Q: What does AM05 give for ZrAuCuIn (space group F-43m)?
A: The calculated band gap E_g is 0.0 eV.

Q: What does OFR2 give for K2TiRuC6 (space group Fm-3m)?
A: The mean atomic volume is 14 Å³ per atom.